Calculated properties

Task: estimate the SevenNet-0 (machine-learned potential) result for Ag2 Hg1 O1 Se3 Si1 [Cm].
Answer: formation energy -0.50 eV/atom

Task: estimate the hybrid DFT (HSE06) result for barium ruthenium germanide (BaRu2Ge2) [Fddd] (remark: doubtful: it includes the strain energy of another functional's geometry).
Answer: formation energy -0.59 eV/atom

Task: estimate the PET-MAD-S 1.6 (machine-learned potential) result for Ag2InAsSe4 [Aem2].
Answer: formation energy -0.27 eV/atom

Q: What does DFT (r2SCAN) give for NiAg2Cu5 intermetallic [R3m]?
A: The formation energy is 0.14 eV/atom.

Q: What does hybrid DFT (HSE06) give for Ge5 Se6 [C2/m] (remark: doubtful: it includes the strain energy of another functional's geometry)?
A: The formation energy is -0.13 eV/atom.

Q: What does hybrid DFT (HSE06) give for HfTiTe4 [Imma] (remark: doubtful: it includes the strain energy of another functional's geometry)?
A: The formation energy is -0.88 eV/atom.

Task: estimate the SG4 result for C1 Ge2 Si3 Sn2 [Pm] (remark: doubtful: it includes the strain energy of another functional's geometry).
Answer: formation energy 0.35 eV/atom

Q: What does DFT (r2SCAN) give for Cd2Zn2S3Se [Fmm2]?
A: The formation energy is -0.86 eV/atom.

Q: What does TM give for HfTaIr6 [Fm-3m]?
A: The formation energy is -0.75 eV/atom.

Q: What does MS-PBEl give for titanium rhodium silicide (Ti2Rh5Si) [Pbam] (remark: doubtful: it includes the strain energy of another functional's geometry)?
A: The formation energy is -0.94 eV/atom.

Task: estimate the hybrid DFT (HSE06) result for magnesium scandium germanide (MgSc2Ge2) [P4/mbm] (remark: doubtful: it includes the strain energy of another functional's geometry).
Answer: formation energy -0.78 eV/atom

Q: What does hybrid DFT (HSE06) give for chromium carbide (Cr23C6) [Fm-3m]?
A: The formation energy is 0.78 eV/atom.
Experimentally, Cr23C6 (Fm-3m) has a formation enthalpy of -341 kJ/mol (298.15 K, oxygen-saturated carbide, third-law CO equilibrium).

Task: estimate the DFT (r2SCAN) result for Al2 Ga1 Ge2 Rh1 Sc3 [Amm2].
Answer: formation energy -0.92 eV/atom

Task: estimate the DFT (r2SCAN) result for BaCu2InSeS3 [Cm].
Answer: formation energy -0.92 eV/atom

Q: What does OFR2 give for YAu3 [Pmmn] (remark: doubtful: it includes the strain energy of another functional's geometry)?
A: The formation energy is -0.74 eV/atom.

Task: estimate the hybrid DFT (HSE06) result for Zn3CdGe2Pb2As8 [C2] (remark: doubtful: it includes the strain energy of another functional's geometry).
Answer: formation energy -0.14 eV/atom